DFT results

SiH(a) → H(a) + Si(a) on the Mo(110) surface predosed with oxygen to a coverage of 10.7 atoms/nm², simulation cell of 1.12 nm² in the surface plane by RPBE//rev-vdW-DF2 (remark: the layer has a lower arrangement that the search missed; the barrier may be far too high, as the path may not begin at the reactant's lowest pose; the layer rearranges into a higher form than its reference, and a lower one may exist; the saddle is mainly another motion than the bond's breaking) → activation energy from the adsorbed reactant 0.64 eV, ΔΔE_TS (covered − clean, each vs. gas phase) 0.79 eV
the reaction cyclo[C(CH2CH2)CH(O)CHCHCHCH]* → cyclo[C(CH2CH)CH(O)CHCHCHCH]* + H* on Ru(10-11) by optB88-vdW//rev-vdW-DF2 (remark: the same calculation in rev-vdW-DF2 missed its lab check) → activation energy from the adsorbed reactant 0.33 eV